First-principles data

Sn2HfSiS2Se6 (Cm)
functional: rev-vdW-DF2
remark: doubtful: it includes the strain energy of another functional's geometry
mixing energy relative to SnHfSSe3 and SnSiSSe3 in the P3m1 structure: 33.98 meV atom⁻¹